DFT results

formula	symmetry	system	theory	bulk modulus [GPa]	lab value
ScHf2Nb	Pmm2, #25	-	MACE-MPA-0 (machine-learned potential)	112	-
TaZrTi2Si4	Pm, #6	-	MACE-MPA-0 (machine-learned potential)	155	-
NaCl-type InSb	-	-	SevenNet-l3i5 (machine-learned potential)	49	InSb (zincblende, F-43m): bulk modulus 47.4 GPa
W2ReO9	P-3m1, #164	-	MACE-MPA-0 (machine-learned potential)	204	-
fcc Co	-	-	SevenNet-l3i5 (machine-learned potential)	100	bulk modulus 187 GPa (fcc)
IrPt3Al6	P3m1, #156	-	PET-OMat-S (machine-learned potential)	153	-
L10 FeNi	P4/mmm, #123	-	PET-OMat-S (machine-learned potential)	171	-
Pb2YTaS6	C2/m	-	SevenNet-l3i5 (machine-learned potential)	63	-
Cd8S3Se5	P2/m, #10	-	PET-OMAD-S (machine-learned potential)	73	-
Au3Mg	Pm-3m, #221	-	DFT-PBEsol	135	-
LuFe6Ge3Si3	P-6m2, #187	-	SevenNet-l3i5 (machine-learned potential)	160	-
Pb3SnTi2O9	Pmm2, #25	-	SevenNet-l3i5 (machine-learned potential)	61	-
WNb3	P4/mmm, #123	fixed WMo3 cell	PET-OMat-S (machine-learned potential)	312	-
Sr2HfTaO6	P4/mmm, #123	-	MACE-MPA-0 (machine-learned potential)	164	-
Li4ScNbN4	P2/m, #10	-	PET-OMat-S (machine-learned potential)	123	-
MgZnO2	R-3m, #166	-	PET-MAD-S 1.6 (machine-learned potential)	170	-